Computed values

At the HSE06 level, Cl substituting for Te (site 1 of 3) in Sr6SeTe5 (C2/m) (1 in 15) shows a computed largest spacing between adjacent energy levels near the Fermi level of 2.538 eV and a computed energy gap between occupied and unoccupied states of 0.000 eV. According to r2SCAN, platinum diselenide (R-3m) (remark: doubtful: it includes the strain energy of another functional's geometry) has a formation enthalpy of -0.5 eV atom⁻¹. According to SG4, Mg5S4Se (I4/mmm) has a directionally averaged hole effective mass (harmonic mean) of 0.456 m₀, a Voigt–Reuss–Hill shear modulus of 53.10 GPa, a Young's modulus (Voigt–Reuss–Hill average) of 129.4 GPa, an elastic constant C11 of 146.5 GPa and an elastic constant C12 of 43.91 GPa. At the optB88-vdW level, the (0001) surface of Pd3Pt3Mo (P63/m) (film 4.5 angstroms in thickness) (remark: doubtful: it includes the strain energy of another functional's geometry) shows a specific surface energy of 1.9 J/m^2. At the HISS level, Cs2CdS2 (Ibam) shows a computed largest spacing between adjacent energy levels near the Fermi level of 3.701 eV and a computed energy gap between occupied and unoccupied states of 3.701 eV. According to PBEsol, Pt3Pd5Si (Imm2) (remark: doubtful: the cell and its end members may not have kept one structure) has an enthalpy of mixing ΔH_mix from the I4/mmm end members Pd8Si and Pt8Si of -8.332 meV atom⁻¹. According to PBEsol, the (100) surface of rubidium copper trichloride (I4/mmm) (film 10.2 angstroms in thickness) has a specific surface energy of 0.2 J/m^2. At the r2SCAN level, Ga2In4B2As7N (Cm) (two solute atoms far from each other) (remark: doubtful: the reference from which the result counts may be unsound) shows an energy change ΔE on forming the pair from isolated defects of -0.179 eV. At the HSE06 level, TaRhO4 (P2/c) shows a computed minimum direct band gap of 2.542 eV. According to r2SCAN, AuAgTe (C2/m) (remark: doubtful: it relaxed to a cell whose proportions differ from the given one's by over 8%) has a bulk elastic modulus of 31 GPa. According to MACE-MPA-0 (machine-learned potential), substitutional Se on the As site (SeAs) in ordered InP0.75As0.25 (Pmm2) (1 in every 4 substituted) has a substitutional energy of -0.3 eV. According to LDA, P substituting for Se (next to 2 Ca and 4 La) in CaLa3Se4 (Cmmm) (1 in 16) has an electronic density of states near the Fermi level (within about 0.4 eV) of 0.435 states/eV per atom. According to HSE06+D3, an atomically thin sheet of AgHS (Aem2) (2-layer slab) has a VBM depth below vacuum of 6.1 eV. At the HSE06 level, substitutional Hf on the Zr site (HfZr) in GaPd9Zr2 (P4/mmm) (1 in every 4 substituted) shows a substitutional energy of -0.2 eV. At the MACE-MPA-0 (machine-learned potential) level, SnPb4Se2STe2 (Amm2) shows a maximum zone-centre phonon frequency ω_max of the modelled cell of 221.1 cm⁻¹. According to HSE06, the (101) surface of MgZr5Zn4 (P4/mmm) (13.0 Å film) has an electron work function of 3.9 eV.